Computed values

## solid ZnO [P63mc], etch reaction ZnO(s) + 2 Hacac(g) → Zn(acac)2(g) + H2O(g)
r2SCAN+rVV10 results
overall reaction energy per atom removed: 0.34 eV

## InF3(01-12) surface, reaction In* + 3 F* + SiH4(g) → In vacancy + InHF2(g) + SiH3F(g) at a top In atom (originally bonded to 6 F), 1.17 nm² supercell
ωB97M-V//r2SCAN+rVV10 results
remark: r2SCAN+rVV10 missed its lab check on which materials etch
overall reaction energy per atom removed: 3.76 eV

## HfF4(100) carrying one additional HfF4 formula unit, reaction Hf* + 4 F* + pyridine(g) → HfF4(py)(g) (py = pyridine) at the added Hf atom (originally bonded to 6 F), 1.52 nm² supercell
ωB97M-V//r2SCAN+rVV10 results
remark: not checked against measurements
overall reaction energy per atom removed: 0.98 eV

## fluorinated α-Al2O3 (0001) surface with an F coverage of 10.2 nm⁻², reaction Al* + 3 F* + 2 Si(CH3)3(OCH3)(g) → Al vacancy + AlF(OCH3)2(g) + 2 SiF(CH3)3(g) at a top Al atom (originally bonded to 3 F and 3 O), 1.37 nm² supercell with the surface rebuilt
ωB97M-V//r2SCAN+rVV10 results
remark: r2SCAN+rVV10 missed its lab check on which materials etch; the starting site has a lower form; the surface has many rebuilt forms, and lower ones may exist
overall reaction energy per atom removed: 4.52 eV

## MgCl2(10-14) surface, reaction Mg* + 2 Cl* + 2 Hhfac(g) → Mg vacancy + Mg(hfac)2(g) + 2 HCl(g) at a top Mg atom (originally bonded to 5 Cl), 1.56 nm² supercell
RPBE//r2SCAN+rVV10 results
remark: r2SCAN+rVV10 missed its lab check on which materials etch
overall reaction energy per atom removed: 0.84 eV

## clean bixbyite In2O3(111), reaction In* + 3 H(Me2amd)(g) → In vacancy holding 3 H + In(Me2amd)3(g) (Me2amd = N,N'-dimethylacetamidinate) at a top In atom (originally bonded to 5 O), 1.78 nm² supercell
r2SCAN+rVV10 results
remark: this method missed its lab check on which materials etch
overall reaction energy per atom removed: -0.04 eV

## a-HfO2 surface, F surface density 6.7 nm⁻², reaction Hf* + 4 F* + HBr(g) → Hf vacancy + HfF3Br(g) + HF(g) at a top Hf atom (originally bonded to 5 F and 1 O), 1.19 nm² supercell
r2SCAN+rVV10 results
remark: this method missed its lab check on which materials etch; one patch of a glass that a learned potential made; the surface is metastable, as it has a lower form
overall reaction energy per atom removed: 4.49 eV

## MgF2(110) surface, reaction Mg* + 2 F* + 2 HCl(g) → Mg vacancy + MgCl2(g) + 2 HF(g) at a top Mg atom (originally bonded to 5 F), 1.58 nm² supercell
r2SCAN+rVV10 results
remark: this method missed its lab check on which materials etch
overall reaction energy per atom removed: 5.79 eV

## fivefold-coordinated site on the α-AlF3 (01-12) surface, reaction Al* + 3 F* + Al(CH3)3(g) → Al vacancy + AlF2(CH3)(g) + AlF(CH3)2(g) at a top Al atom (originally bonded to 5 F), 1.92 nm² supercell
HSE06-D3(BJ)//r2SCAN+rVV10 results
remark: r2SCAN+rVV10 missed its lab check on which materials etch
overall reaction energy per atom removed: 4.82 eV

## pristine β-Ga2O3(010), reaction Ga* + 3 HCl(g) + TMEDA(g) → Ga vacancy holding 3 H + GaCl3(TMEDA)(g) (TMEDA = tetramethylethylenediamine) at a top Ga atom (originally bonded to 3 O), 1.37 nm² supercell
r2SCAN+rVV10 results
remark: not checked against measurements; the surface is metastable, as it has a lower form
overall reaction energy per atom removed: -5.62 eV

## bulk ZrF4 [C2/c], etch reaction ZrF4(s) + CH4(g) → ZrF3(CH3)(g) + HF(g)
r2SCAN+rVV10 results
overall reaction energy per atom removed: 4.98 eV

## ZnF2(110) with one added ZnF2 unit, reaction Zn* + 2 F* + SiCl4(g) → ZnFCl(g) + SiFCl3(g) at the added Zn atom (originally bonded to 5 F), 1.65 nm² cell
RPBE//r2SCAN+rVV10 results
remark: r2SCAN+rVV10 missed its lab check on which materials etch
overall reaction energy per atom removed: -0.36 eV

## bulk MgO [Fm-3m], etch reaction MgO(s) + 2 H(Me2amd)(g) → Mg(Me2amd)2(g) + H2O(g) (Me2amd = N,N'-dimethylacetamidinate)
RPBE//r2SCAN+rVV10 results
remark: only r2SCAN+rVV10 has a lab check's verdict
overall reaction energy per atom removed: 1.37 eV

## fluorinated (-111) surface of monoclinic HfO2 with 18.3 F atoms per nm², reaction Hf* + 4 F* + 4 HBr(g) → Hf vacancy + HfBr4(g) + 4 HF(g) at a top Hf atom (originally bonded to already come out onto the surface, 6.3 Å from its site, and has 6 F), 1.31 nm² supercell with the surface rebuilt
ωB97M-V//r2SCAN+rVV10 results
remark: r2SCAN+rVV10 missed its lab check on which materials etch; the surface has many rebuilt forms, and lower ones may exist; the surface is metastable, as it has a lower form
overall reaction energy per atom removed: 3.72 eV

## HfF4(100) surface, reaction Hf* + 4 F* + 3 H(Me2amd)(g) → Hf vacancy + HfF(Me2amd)3(g) + 3 HF(g) (Me2amd = N,N'-dimethylacetamidinate) at a top Hf atom (originally bonded to 6 F), 1.52 nm² supercell
HSE06-D3(BJ)//r2SCAN+rVV10 results
remark: r2SCAN+rVV10 missed its lab check on which materials etch
overall reaction energy per atom removed: 4.35 eV

## bulk CoCl2 [R-3m], etch reaction CoCl2(s) + CH4(g) → CoCl(CH3)(g) + HCl(g)
RPBE//r2SCAN+rVV10 results
remark: only r2SCAN+rVV10 has a lab check's verdict
overall reaction energy per atom removed: 2.63 eV